trigonal Zr$_{4}$CN$_{3}$ in P$\bar{3}$m1
functional: DFT-r2SCAN
D$_{calc}$: 6.92 g/cm^3
energy relative to the most stable decomposition products: 156 meV/atom
E$_{coh}$: 7.18 eV atom⁻¹
N(E$_{F}$): 0.21 per eV per atom